According to harmonic transition-state theory on r2SCAN+rVV10//rev-vdW-DF2, the reaction Ru(C2H5)Cp(CO)2* → Ru(C2H5)Cp(CO)* + CO* on Ru(0001) precovered with 5.0 C2H5 per nm² (lateral cell area: 1.59 nm²) (remark: the same calculation in rev-vdW-DF2 missed its lab check on clean surfaces' barriers; the layer rearranges into a higher form than its reference, and a lower one may exist; the search may have missed a lower arrangement of the layer; may be too fast, as any rise to the separated fragments isn't counted) has a log10 of the forward rate constant in s⁻¹ (200 °C) of 6.5, a log10 of the forward rate constant in s⁻¹ (300 °C) of 7.8, a log10 of the forward rate constant in s⁻¹ (400 °C) of 8.6 and a log10 of the reaction probability per collision from the gas (300 °C, if the layer doesn't block it) of -0.1. At the harmonic transition-state theory on rev-vdW-DF2 level, the loss of one H atom from adsorbed CH3C(CH2)CH2 to the Mo(321) surface, leaving CH3C(CH)CH2* and H* (remark: this method missed its lab check on barriers) shows a log10 of the forward rate constant in s⁻¹ (200 °C) of 5.5, a log10 of the forward rate constant in s⁻¹ (300 °C) of 6.7, a log10 of the forward rate constant in s⁻¹ (400 °C) of 7.6 and a log10 of the backward rate constant in s⁻¹ (300 °C, per site at unit coverages) of 3.3. According to harmonic transition-state theory on rev-vdW-DF2, bond scission in CH2NH2* yielding CHNH2* + H* on hexagonal MoSi2(10-11) terminated by Si atoms (remark: this method missed its lab check on barriers; the surface itself rearranges) has a log10 of the forward rate constant in s⁻¹ (200 °C) of 6.1, a log10 of the forward rate constant in s⁻¹ (300 °C) of 7.3 and a log10 of the forward rate constant in s⁻¹ (400 °C) of 8.2. At the harmonic transition-state theory on rev-vdW-DF2 level, the reaction Ta((CH3)3CN)(N(CH3)2)2(NH2)* → Ta((CH3)3CN)(N(CH3)2)2(NH)* + H* on N-terminated ε-TaN(10-11) (remark: this method missed its lab check on barriers) shows a log10 of the forward rate constant in s⁻¹ (200 °C) of 8.1, a log10 of the forward rate constant in s⁻¹ (300 °C) of 9.4, a log10 of the forward rate constant in s⁻¹ (400 °C) of 10.2 and a log10 of the backward rate constant in s⁻¹ (300 °C, per site at unit coverages) of -3.2. According to harmonic transition-state theory on RPBE//rev-vdW-DF2, the reaction BC* → B* + C* on Al/Co-terminated CoAl(110) (remark: the saddle has no imaginary mode on a rigid slab) has a log10 of the forward rate constant in s⁻¹ (200 °C) of 1.0, a log10 of the forward rate constant in s⁻¹ (300 °C) of 3.1, a log10 of the forward rate constant in s⁻¹ (400 °C) of 4.6 and a log10 of the backward rate constant in s⁻¹ (300 °C, per site at unit coverages) of -1.5. According to harmonic transition-state theory on rev-vdW-DF2, the Ir(CH2CHCH2)(CO)3* + H* → Ir(CO)3* + CH3CHCH2* step on the (211) surface of Ir (remark: this method missed its lab check on barriers; a lower minimum lies just before the saddle; only an estimate, as no saddle converged) has a log10 of the forward rate constant in s⁻¹ (200 °C, per site at unit coverages) of 7.9, a log10 of the forward rate constant in s⁻¹ (300 °C, per site at unit coverages) of 9.1 and a log10 of the forward rate constant in s⁻¹ (400 °C, per site at unit coverages) of 9.9. According to harmonic transition-state theory on RPBE//rev-vdW-DF2, the decomposition of HCO* to CO* and H* on the Sc/Si-terminated (010) surface of ScSi indexed with c < a < b (remark: the program warned about an electronic state) has a log10 of the forward rate constant in s⁻¹ (200 °C) of 9.1, a log10 of the forward rate constant in s⁻¹ (300 °C) of 9.9, a log10 of the forward rate constant in s⁻¹ (400 °C) of 10.4 and a log10 of the backward rate constant in s⁻¹ (300 °C, per site at unit coverages) of 7.5. At the harmonic transition-state theory on optB88-vdW//rev-vdW-DF2 level, the reaction Rh(acac)* + O* → Rh* + CH3C(O)2CHC(CH3)O* on Rh(211) (acac: acetylacetonate) (remark: the same calculation in rev-vdW-DF2 missed its lab check on barriers) shows a log10 of the forward rate constant in s⁻¹ (200 °C, per site at unit coverages) of -4.1, a log10 of the forward rate constant in s⁻¹ (300 °C, per site at unit coverages) of -1.1, a log10 of the forward rate constant in s⁻¹ (400 °C, per site at unit coverages) of 0.9 and a log10 of the backward rate constant in s⁻¹ (300 °C, per site at unit coverages) of 8.4. According to harmonic transition-state theory on rev-vdW-DF2, loss of iodine to the surface, cyclo[CH(SiI3)CHCHCHCH]* → cyclo[CH(SiI2)CHCHCHCH]* + I*, on Si-terminated C54-TiSi2(111) (remark: this method missed its lab check on barriers; the barrier may be too low, as DFT didn't follow the whole path) has a log10 of the forward rate constant in s⁻¹ (200 °C) of 7.4, a log10 of the forward rate constant in s⁻¹ (300 °C) of 8.6, a log10 of the forward rate constant in s⁻¹ (400 °C) of 9.5, a log10 of the backward rate constant in s⁻¹ (300 °C, per site at unit coverages) of -2.2 and a log10 of the reaction probability per collision from the gas (300 °C) of -3.0. According to harmonic transition-state theory on r2SCAN+rVV10//rev-vdW-DF2, the reaction Rh(Cp)* → Rh(cyclo[CCHCHCHCH])* + H* on Si-terminated MnP-type RhSi(011) (axes b < a < c) (remark: the same calculation in rev-vdW-DF2 missed its lab check on barriers; the barrier may be too low, as DFT didn't follow the whole path) has a log10 of the forward rate constant in s⁻¹ (200 °C) of -5.6, a log10 of the forward rate constant in s⁻¹ (300 °C) of -2.5, a log10 of the forward rate constant in s⁻¹ (400 °C) of -0.3 and a log10 of the backward rate constant in s⁻¹ (300 °C, per site at unit coverages) of 1.0. According to harmonic transition-state theory on optB88-vdW//rev-vdW-DF2, the reaction TaBr5* + AlI3* → AlBrI3* + TaBr4* on Al-terminated Al3Ta(110) (remark: the same calculation in rev-vdW-DF2 missed its lab check on barriers; further bonds break past the saddle) has a log10 of the forward rate constant in s⁻¹ (200 °C, per site at unit coverages) of 5.1, a log10 of the forward rate constant in s⁻¹ (300 °C, per site at unit coverages) of 6.4 and a log10 of the forward rate constant in s⁻¹ (400 °C, per site at unit coverages) of 7.3. At the harmonic transition-state theory on RPBE//rev-vdW-DF2 level, SiH* → H* + Si* on Si-terminated tetragonal WSi2(112) shows a log10 of the forward rate constant in s⁻¹ (200 °C) of 10.4, a log10 of the forward rate constant in s⁻¹ (300 °C) of 10.9, a log10 of the forward rate constant in s⁻¹ (400 °C) of 11.2 and a log10 of the backward rate constant in s⁻¹ (300 °C, per site at unit coverages) of 6.3.